- In2GaAs3(1 0 0) surface (space group Imm2), 8.4 Å slab: PBE+D3 electron affinity (EA) 3.90 eV
- YNbO4 (yttrium niobate) (space group P2/c), (0 1 0)-oriented surface, 10.8 Å slab: PBE0@PBE electron affinity (EA) 2.71 eV
- LaYSc2O6(0 1 0) surface (space group Cm), 6.9 Å slab: TPSS electron affinity (EA) 1.54 eV
- In2PSb (space group P3m1), (11-20) surface, 6.6 Å film: PBEsol electron affinity (EA) 4.40 eV
- clinopyroxene magnesium metagermanate(0 0 1) surface, 10.2 Å slab: PBE electron affinity (EA) 3.82 eV
- ordered Al0.75In0.25N(0 1 0) surface (space group Cm), 4.8 Å slab: r²SCAN electron affinity (EA) 3.89 eV
- In3PSb2(0 1 0) surface (space group Imm2), 6.7 Å slab: PBEsol electron affinity (EA) 4.56 eV
- layered hexagonal aluminum nitride(10-10) surface, 14.3 Å slab: MS2 electron affinity (EA) 2.52 eV; vs experiment: AlN (wurtzite, P63mc): electron affinity 1.9 eV (298 K)
- ordered PbSe0.5Te0.5(11-20) surface (space group R-3m), 4.5 Å slab: LDA electron affinity (EA) 3.84 eV
- ZnSiN2 (space group R3m), (11-20) surface, 9.3 Å film: PBEsol+D3(BJ) electron affinity (EA) 4.24 eV
- Sb2Te3 (antimony telluride) (space group R-3m), nanosheet, 2L: HSE06 electron affinity (EA) 4.22 eV
- baddeleyite-type TaNO(0 0 1) surface, 7.7 Å slab: TPSS electron affinity (EA) 4.78 eV
- ZrS2 (zirconium disulfide) (space group P21/c), (0 0 1)-oriented surface, 9.3 Å slab: PBEsol electron affinity (EA) 4.35 eV
- Al2AsBi(11-20) surface (space group P3m1), 6.4 Å slab: PBEsol electron affinity (EA) 4.50 eV
- Ga2Se3, (010) film, about 12 Å thick, with S for the outermost Se: WC electron affinity (EA) 3.97 eV
- SnO (tin monoxide) (space group Pmn21), nanosheet, 3L: rVV10 electron affinity (EA) 3.46 eV; vs experiment: SnO (P4/nmm): electron affinity 3.8 eV (printed film about 4 nm thick, UPS)
- SiC (silicon carbide) (space group Ama2), (1 0 0)-oriented surface, 8.6 Å slab: AM05 electron affinity (EA) 4.90 eV; vs experiment: SiC (4H, P63mc): electron affinity 3.2 eV
- baddeleyite titanium dioxide(0 0 1) surface, 4.9 Å slab: PBE electron affinity (EA) 4.61 eV; vs experiment: TiO2 (rutile, P42/mnm): electron affinity 4 eV
- ordered AlP0.5As0.5(11-20) surface (space group P3m1), 5.9 Å slab: r²SCAN electron affinity (EA) 4.41 eV
- zinc-blende SiGe (space group F-43m), (110) surface, 3.9 Å film, hydrogen-capped: revTPSS electron affinity (EA) 2.85 eV
- ordered Hf0.75Zr0.25Se2 (space group C2/m), nanosheet, 2L: r2SCAN+D3(BJ) electron affinity (EA) 5.06 eV
- metacinnabar (mercury sulfide), (1 1 0)-oriented surface, 10.4 Å slab: HSE06 electron affinity (EA) 4.76 eV
- Mo3Te5Se, nanosheet: PW91 (remark: doubtful) electron affinity (EA) 3.60 eV
- ordered Ge0.75Si0.25(10-10) surface (space group P63mc), 13.7-Å-thick slab passivated with hydrogen: rev-vdW-DF2 electron affinity (EA) 3.42 eV
- ordered Sc0.5In0.5N(1 1 0) surface (space group P4/mmm), 9.2 Å slab: HSE06 electron affinity (EA) 3.43 eV
- β-germanium nitride(0001) surface, 7.7 Å slab: PBE electron affinity (EA) 5.18 eV
- ordered Ga0.5Al0.5N(11-20) surface (space group P3m1), 7.9 Å slab: PBE electron affinity (EA) 3.64 eV
- LiGaO2 (space group P4/mmm), (110) surface, 6.4 Å film: PBE+D3(BJ) electron affinity (EA) 5.21 eV
- ordered CrI1.5Br1.5, nanosheet: HSE06 (remark: doubtful) electron affinity (EA) 4.71 eV
- BiSbTe3 (space group R-3m), nanosheet, 3L: r2SCAN+D4 (remark: doubtful) electron affinity (EA) 4.34 eV
- HfTiO4 (space group P21212), (010) surface, 10.1 Å film: TPSS electron affinity (EA) 3.77 eV
- HfS2 (hafnium disulfide), nanosheet: PBEsol electron affinity (EA) 5.92 eV